{"formula": "Pd2V2O7", "sg": "C2/c, monoclinic", "xc": "r2SCAN", "mean Bader basin volume (Pd) [Å³]": 19.7, "mean Bader basin volume (V) [Å³]": 7.8, "mean Bader basin volume (O) [Å³]": 15.9}
{"formula": "V2RhPd2", "sg": "I4/mmm", "xc": "r2SCAN", "mean Bader basin volume (V) [Å³]": 10.1, "mean Bader basin volume (Rh) [Å³]": 17.1, "mean Bader basin volume (Pd) [Å³]": 16.5}
{"formula": "W9C4", "sg": "R32, rhombohedral", "xc": "r2SCAN", "mean Bader basin volume (W) [Å³]": 14.4, "mean Bader basin volume (C) [Å³]": 9.1}
{"formula": "PuFeC2", "sg": "P4/nmm", "xc": "r2SCAN", "mean Bader basin volume (Pu) [Å³]": 16.9, "mean Bader basin volume (Fe) [Å³]": 10.4, "mean Bader basin volume (C) [Å³]": 10.0}
{"formula": "Sr2PtCu3Sb4", "sg": "P-4m2", "xc": "r2SCAN", "mean Bader basin volume (Sr) [Å³]": 19.4, "mean Bader basin volume (Pt) [Å³]": 25.4, "mean Bader basin volume (Cu) [Å³]": 16.6, "mean Bader basin volume (Sb) [Å³]": 28.1}
{"formula": "Mo2Rh9Zn", "sg": "P4/mmm, tetragonal", "xc": "r2SCAN", "mean Bader basin volume (Mo) [Å³]": 12.3, "mean Bader basin volume (Rh) [Å³]": 14.6, "mean Bader basin volume (Zn) [Å³]": 10.8}
{"formula": "Cu2AlS3", "sg": "Cc, monoclinic", "xc": "r2SCAN", "mean Bader basin volume (Cu) [Å³]": 13.2, "mean Bader basin volume (Al) [Å³]": 5.3, "mean Bader basin volume (S) [Å³]": 25.6}
{"formula": "MgZr3", "sg": "Pmmn", "xc": "r2SCAN", "mean Bader basin volume (Mg) [Å³]": 6.9, "mean Bader basin volume (Zr) [Å³]": 28.0}
{"formula": "ScZr2TaO", "sg": "P4/mmm, tetragonal", "xc": "r2SCAN", "mean Bader basin volume (Sc) [Å³]": 11.2, "mean Bader basin volume (Zr) [Å³]": 17.2, "mean Bader basin volume (Ta) [Å³]": 32.1, "mean Bader basin volume (O) [Å³]": 10.4}
{"formula": "CaCl2", "sg": "P42/mnm", "xc": "r2SCAN+rVV10", "mean Bader basin volume (Ca) [Å³]": 13.2, "mean Bader basin volume (Cl) [Å³]": 35.4}
{"formula": "Si", "sg": "P21/m, monoclinic", "xc": "r2SCAN", "mean Bader basin volume (Si) [Å³]": 20.8}
{"formula": "TlGaCl4", "sg": "Pnma, orthorhombic", "xc": "r2SCAN+rVV10", "mean Bader basin volume (Tl) [Å³]": 32.8, "mean Bader basin volume (Ga) [Å³]": 10.6, "mean Bader basin volume (Cl) [Å³]": 31.8}
{"formula": "FrNiPS4", "sg": "I4/mcm", "xc": "r2SCAN+rVV10", "mean Bader basin volume (Fr) [Å³]": 42.7, "mean Bader basin volume (Ni) [Å³]": 16.6, "mean Bader basin volume (P) [Å³]": 10.8, "mean Bader basin volume (S) [Å³]": 32.5}
{"formula": "Na3EuTi2Nb2O12", "sg": "P1, triclinic", "xc": "r2SCAN", "mean Bader basin volume (Na) [Å³]": 8.0, "mean Bader basin volume (Eu) [Å³]": 14.3, "mean Bader basin volume (Ti) [Å³]": 6.9, "mean Bader basin volume (Nb) [Å³]": 9.0, "mean Bader basin volume (O) [Å³]": 13.4}
{"formula": "K3Be2PaO6", "sg": "P-3m1", "xc": "r2SCAN", "mean Bader basin volume (K) [Å³]": 20.6, "mean Bader basin volume (Be) [Å³]": 1.7, "mean Bader basin volume (Pa) [Å³]": 15.5, "mean Bader basin volume (O) [Å³]": 18.2}
{"formula": "HPOF2", "sg": "Pbca, orthorhombic", "xc": "r2SCAN+rVV10", "mean Bader basin volume (H) [Å³]": 7.8, "mean Bader basin volume (P) [Å³]": 3.8, "mean Bader basin volume (O) [Å³]": 17.7, "mean Bader basin volume (F) [Å³]": 16.1}
{"formula": "Sc4CuGa", "sg": "Cm", "xc": "r2SCAN", "mean Bader basin volume (Sc) [Å³]": 16.8, "mean Bader basin volume (Cu) [Å³]": 27.5, "mean Bader basin volume (Ga) [Å³]": 29.8}
{"formula": "Ag3Au6In", "sg": "P21/m, monoclinic", "xc": "r2SCAN", "mean Bader basin volume (Ag) [Å³]": 15.9, "mean Bader basin volume (Au) [Å³]": 19.2, "mean Bader basin volume (In) [Å³]": 15.8}
{"formula": "BaUPO2", "sg": "Cmcm, orthorhombic", "xc": "r2SCAN", "mean Bader basin volume (Ba) [Å³]": 24.6, "mean Bader basin volume (U) [Å³]": 18.4, "mean Bader basin volume (P) [Å³]": 30.6, "mean Bader basin volume (O) [Å³]": 15.2}
{"formula": "C16H8Cl3Cu2N4S4Se4", "sg": "P-1, triclinic", "xc": "r2SCAN+rVV10", "mean Bader basin volume (Cl) [Å³]": 30.9}
{"formula": "PdTeSe3", "sg": "P-1, triclinic", "xc": "r2SCAN+rVV10", "mean Bader basin volume (Pd) [Å³]": 17.4, "mean Bader basin volume (Te) [Å³]": 36.0, "mean Bader basin volume (Se) [Å³]": 26.9}
{"formula": "LaPuCd2Sb2O2", "sg": "P4mm, tetragonal", "xc": "r2SCAN", "mean Bader basin volume (La) [Å³]": 20.8, "mean Bader basin volume (Pu) [Å³]": 21.1, "mean Bader basin volume (Cd) [Å³]": 20.9, "mean Bader basin volume (Sb) [Å³]": 35.4, "mean Bader basin volume (O) [Å³]": 13.6}
{"formula": "Mg3RhIn4", "sg": "I4/mmm, tetragonal", "xc": "r2SCAN", "mean Bader basin volume (Mg) [Å³]": 7.2, "mean Bader basin volume (Rh) [Å³]": 24.1, "mean Bader basin volume (In) [Å³]": 29.2}
{"formula": "BiTaTe2", "sg": "P1, triclinic", "xc": "r2SCAN+rVV10", "mean Bader basin volume (Bi) [Å³]": 36.0, "mean Bader basin volume (Ta) [Å³]": 15.9, "mean Bader basin volume (Te) [Å³]": 31.9}